{"compound": "ordered Ti0.5Zr0.5O2", "space_group": "C2/m, No. 12", "system": "+3% axial strain in the [001] direction", "method": "RS-DDH", "remark": "doubtful: the result may have an error that comes from the set-up or the analysis", "strong-absorption onset (α = 10 μm⁻¹) [eV]": 5.300}
{"compound": "silica", "space_group": "Ama2, No. 40", "method": "HSE06", "strong-absorption onset (α = 10 μm⁻¹) [eV]": 9.552, "R(589 nm) [%]": 3.120, "real part of the complex refractive index at 589 nm": 1.429, "589 nm extinction coefficient": 0.000, "real part of the complex refractive index at 193 nm": 1.508, "193 nm extinction coefficient": 0.000, "expt.": "SiO2 (tridymite): refractive index 1.47 (average)"}